First-principles data

OH-terminated bixbyite In2O3(111) with a bridging OH density of 3.4 nm⁻², O atom (in C2H6InO3; bonded to H and O; donating an H bond to O) of the adsorbed product of the step O-InMe2* + O3 → O-InMe(CH2-OOOH)* (earlier: InMe3 binds at O-H and loses Me as CH4), coverage 0.56 per nm² | r2SCAN ΔSCF on r2SCAN+rVV10 geometries (remark: its lab check passed, but had no case like this; the product may have lower forms) | initial-state part of the O 1s shift (relative to the substrate's own line): 3.07 eV
bare m-ZrO2(-111) surface, O atom (in C12H10Co2O6; bonded to C; one of 4 alike) of reacted dicobalt hexacarbonyl tert-butylacetylene (rearranged), coverage 0.75 per nm² | r2SCAN ΔSCF on r2SCAN+rVV10 geometries (remark: its lab check passed, but had no case like this; other products may be lower) | initial-state part of the O 1s shift (relative to the substrate's own line): 3.08 eV